{"compound": "a 3-atom Ni cluster on Si(111), with one H on each top Si atom", "system": "lowest form found, including any reaction with the surface", "method": "rev-vdW-DF2", "remark": "the same calculation in r2SCAN+rVV10 missed its lab check; it reacts with the surface, and a lower structure may well be missing", "energy per metal atom referenced to the bulk phase of the metal [eV]": 0.82}